First-principles data

ThSi [Cmcm], (001) surface
functional: PBE
surface energy per unit area: 1.16 J/m2

zinc aluminum arsenide ZnAl8As9 [I-4m2], (101) slab
functional: r2SCAN
surface energy per unit area: 0.99 J/m2

NiAs-type RhBi(10-11) surface
functional: PBE
surface energy per unit area: 0.64 J/m2

calcium aluminum silicide CaAl2Si2 [P-3m1], (10-11) slab
functional: PBE
surface energy per unit area: 0.61 J/m2

Ru2ZrSn [Fm-3m], (110) surface
functional: r2SCAN
surface energy per unit area: 2.09 J/m2

δ-yttrium dihydride(331) surface [Fm-3m]
functional: PBE
surface energy per unit area: 1.03 J/m2

platinum phosphide Pt3P2 [Pccn], (010) slab
functional: r2SCAN
surface energy per unit area: 1.09 J/m2

Th3Sn intermetallic [Pm-3n], (110) slab
functional: PBE
surface energy per unit area: 0.95 J/m2

HoIrSi3 [I4mm], (101) surface
functional: r2SCAN
surface energy per unit area: 1.37 J/m2

CuSbTe2 (copper antimony ditelluride) [P6_3mc], (11-20) slab
functional: r2SCAN+rVV10
surface energy per unit area: 0.38 J/m2

barium bismuth arsenide Ba4BiAs [P4/nmm], (101) slab
functional: PBE
surface energy per unit area: 0.33 J/m2

Th5Sn4 intermetallic [P6_3/mcm], (10-11) slab
functional: PBE
surface energy per unit area: 1.19 J/m2